DFT results

compound & system & theory & remark & BE(Sn 3d5/2) relative to E_vac of the surface prior to adsorption (single-line experimental calibration) [eV] \\
\hline
α-cristobalite SiO2(101) slab with single (Q3) silanols at a coverage of 4.9 nm⁻² & Sn atom (bonded to 2 Cl, and to O of the surface) of intact adsorbed SnCl2, coverage 0.61 per nm² & r2SCAN ΔSCF on r2SCAN+rVV10 geometries & its lab check passed, but had no case like this; its calibration, in a metal, may not carry over & 493.20 \\
p(2×2) asymmetric-dimer reconstruction of clean Ge(100) & Sn atom (in C6H18N3Sn; bonded to 3 N, and to Ge of the surface) of the adsorbed product of the step Sn(NMe2)4 → Sn(NMe2)3* + NMe2*, coverage 0.78 per nm² & PBEsol ΔSCF on r2SCAN+rVV10 geometries & its lab check passed, but had no case like this; its calibration, in a metal, may not carry over; the product may have lower forms; less sure, as electrons probably drifted into a level that the hole pulls down & 491.21 \\